Computed values

Compound	Space group	Functional	Magnetic moment [μB/atom]
PdPt3Ag2	P-3m1, trigonal	r²SCAN	0.10
V3Mn3Si2	R32, rhombohedral	r²SCAN	0.32
BaNiNpS3	Cmcm, orthorhombic	r²SCAN	0.50
CdPuF6	Fm-3m	r²SCAN	0.00